DFT results

Crystal, Theory, Minimum bond length from adsorbed-species carbon to surface ruthenium [angstrom], Longest C–C bond in the adsorbed species [angstrom]
CH2C(C)C(CH2)CH2 adsorbed on Ru(10-15), rev-vdW-DF2, 2.04, 1.49